formula, symmetry, case, method, E_vac − E_F [eV]
(010) Ag2Cu3In surface, "Cm, no. 8", 4.6 Å film, HSE06, 4.2
(11-20) Ca2BiS surface, "R-3m, no. 166", 4.0 Å film, GGA-PBEsol, 3.0
(100) FeCoPd2 surface, "I4/mmm, no. 139", 3.7 Å film, GGA-PBEsol, 4.8
ZrAg2, I4/mmm, "(100) surface, 7.0 Å film", r2SCAN+SOC, 3.7